Within rVV10, ScSeCl (Pmmn, orthorhombic) is found to have an isotropic shear modulus μ (Hill approximation) of 17.10 GPa, a modulus of elasticity (Hill average) of 43.62 GPa and a ν (Hill average) of 0.276.